Simulation summary

Crystal; Space group; observed; Functional; Result
Mn3Zn2O8; P63mc; -; r2SCAN+U; "gap slope with pressure 6.9 meV/GPa; calculated gap slope with log volume -1.12 eV; calculated least direct gap slope with log volume -1.73 eV; log moment slope with log volume 0.41; hydrostatic bulk modulus 163 GPa"
Cu2MgP4; Fddd; -; r²SCAN; "gap slope with pressure 11.4 meV/GPa; calculated gap slope with log volume -1.04 eV; calculated least direct gap slope with log volume -0.99 eV; hydrostatic bulk modulus 90.9 GPa"
CrTiP3O12; P1; -; r2SCAN+U; "gap slope with pressure 63.6 meV/GPa; calculated gap slope with log volume -3.69 eV; calculated least direct gap slope with log volume -3.69 eV; log moment slope with log volume 1.99; hydrostatic bulk modulus 58.1 GPa"
Cr2FeRbO8; Pnma; -; r2SCAN+U; "gap slope with pressure 2.2 meV/GPa; calculated gap slope with log volume -0.07 eV; calculated least direct gap slope with log volume 0.27 eV; log moment slope with log volume 0.02; hydrostatic bulk modulus 30.6 GPa"
Ba2Y2O5; P4/mmm; -; r²SCAN; "gap slope with pressure 23.0 meV/GPa; calculated gap slope with log volume -2.17 eV; calculated least direct gap slope with log volume -2.17 eV; hydrostatic bulk modulus 94.4 GPa"
AlBa2SbO6; Fm-3m; -; r²SCAN; "gap slope with pressure 67.0 meV/GPa; calculated gap slope with log volume -11.1 eV; calculated least direct gap slope with log volume -11.1 eV; hydrostatic bulk modulus 166 GPa"
Ba2V2Te2O11; P21/m; -; r²SCAN; "gap slope with pressure -26.4 meV/GPa; calculated gap slope with log volume 1.19 eV; calculated least direct gap slope with log volume 1.03 eV; hydrostatic bulk modulus 44.9 GPa"
SrVF5; C2/c; -; r2SCAN+U; "gap slope with pressure -3.8 meV/GPa; calculated gap slope with log volume 0.27 eV; calculated least direct gap slope with log volume 0.27 eV; log moment slope with log volume 0.08; hydrostatic bulk modulus 69.6 GPa"
SnCrYO6; Cc; -; r2SCAN+U; "gap slope with pressure -9.2 meV/GPa; calculated gap slope with log volume 1.32 eV; calculated least direct gap slope with log volume 1.20 eV; log moment slope with log volume 0.80; hydrostatic bulk modulus 143 GPa"
clinoenstatite (MgSiO3); P21/c; bulk modulus 111 GPa (clinoenstatite P21/c); r²SCAN; "gap slope with pressure 38.1 meV/GPa; calculated gap slope with log volume -4.29 eV; calculated least direct gap slope with log volume -4.29 eV; hydrostatic bulk modulus 113 GPa"
AlFeCoO4; P41; -; r2SCAN+U; "gap slope with pressure 0.0 meV/GPa; calculated gap slope with log volume 0.01 eV; calculated least direct gap slope with log volume 0.21 eV; log moment slope with log volume 0.15; hydrostatic bulk modulus 206 GPa"
CuNiV4O12; C2; -; r2SCAN+U; "gap slope with pressure 8.2 meV/GPa; calculated gap slope with log volume -0.59 eV; calculated least direct gap slope with log volume -0.59 eV; log moment slope with log volume -0.02; hydrostatic bulk modulus 71.6 GPa"